Calculations on Mg4ZrTiO8 (space group P-1) with HSE06 yield a calculated band gap of 4.69 eV. With PBEsol, we obtain for the (110) surface of LaYAgAl (space group P4mm) (7.6 Å film) a surface energy γ of 1.08 J/m^2.